Computed values

## InGa2PAs2 (space group P3m1)
WC results
remark: doubtful: it includes the strain energy of another functional's geometry
formation energy: -0.26 eV/atom

## AgPbN (space group P63mc)
DFT-PBE results
remark: doubtful
density of states within about 0.2 eV of the Fermi level: 0.115 states/eV per atom

## AgAl (space group Cmmm), P = 2.5 GPa
DFT (LDA) results
density of states within about 0.2 eV of the Fermi level: 0.257 states/eV per atom
mean Fermi velocity: 10.50 10⁵ m/s

## HfTi3NbN5 (space group R3m), +0.5% (0001) biaxial strain
SevenNet-0 (machine-learned potential) results
energy relative to the unstrained cell: 0.423 meV/atom
mean in-plane stress, positive in tension: 1.325 GPa

## Bi2S3, sheet, +2% biaxial strain in its plane
DFT (LDA) results
electron affinity: 5.80 eV

## CdZn4S5 (space group I-4m2), +1% (110) biaxial strain
Stillinger-Weber (force field) results
volume: 20.9 Å³/atom

## GaTaC2 (space group P63mc)
DFT-PBEsol results
hole mass (harmonic mean over directions): 0.975 m_e

## RbNaSeO4 (space group P-3m1)
optB88-vdW results
electron effective mass: 0.53 m_e

## BaHfInSn2 (space group Cmmm)
DFT-PBE results
calculated band gap: 0.00 eV

## BiSb5Se3Te6, sheet, uniaxial strain ε_xx = +0.75%, x ∥ shortest lattice vector
DFT-PBEsol results
transverse strain in the plane: -0.174 %

## 51R-SiC (space group R3m), under uniaxial strain of +0.75% in the [0001] direction
Tersoff (force field) results
energy relative to the unstrained cell: 0.976 meV/atom
uniaxial stress, positive in tension: 4.117 GPa

## alpha-Co (space group P63/mmc), P = 10 GPa
MEAM (force field) results
remark: without LO-TO splitting
highest zone-center phonon: 298 cm-1

## orthorhombic ZnSiN2 (space group Pna21), +2.4% biaxial strain in the (010) plane
DFT (r2SCAN) results
calculated smallest direct gap: 3.814 eV

## Mn3Co3S8 (space group R-3m), ε_biax = +2.4% in the (0001) plane, all other strains zero
DFT-PBE results
remark: doubtful
energy relative to the unstrained cell: 8.598 meV/atom

## wurtzite AlSb (space group P63mc)
BLYP results
calculated smallest direct gap: 0.851 eV
expt.: AlSb (F-43m): smallest direct gap 2.21 eV (298 K)

## NbCoNi2Al2 (space group Amm2)
MACE-MPA-0 (machine-learned potential) results
remark: doubtful: it relaxed to a cell whose proportions differ from the given one's by over 8%; without LO-TO splitting
highest zone-center phonon: 323 cm-1

## BSbO4 (space group I-4)
DFT-PBEsol results
remark: without LO-TO splitting
highest zone-center phonon: 912 cm-1

## RuNbO4 (space group Cmmm), +1.6% biaxial strain in the (100) plane
DFT-PBE results
longest distance from O to its first shell of neighbours: 2.094 Å
strain normal to the (100) plane: -1.012 %

## LaYTe6 (space group Amm2)
PBE+D3(BJ) results
density of states within about 0.2 eV of the Fermi level: 0.252 states/eV per atom

## spinel Sn3N4 (space group Fd-3m), at 12 GPa
DFT (r2SCAN) results
electron effective mass: 0.15 m_e

## NaCuF2 (space group P4/mmm)
DFT-PBE results
calculated band gap: 0.00 eV

## K2GeAs2 (space group Ibam), ε_biax = +3% in the (001) plane, all other strains zero
MACE-MPA-0 (machine-learned potential) results
energy relative to the unstrained cell: 9.485 meV/atom
mean in-plane stress, positive in tension: 1.417 GPa

## hexagonal diamond Si
PBEsol0 results
calculated band gap: 1.70 eV
expt.: optical gap 1.2 eV (4H, single crystal)

## LaTa3O9 (space group C2/m), +2% uniaxial strain along [010]
PBE0@PBE results
calculated smallest direct gap: 4.992 eV